Simulation summary

With AM05, we obtain for beta-sodium hexafluoroarsenate(V) (using the NaPF₆ cell parameters) an electron band mass of 0.97 mₑ.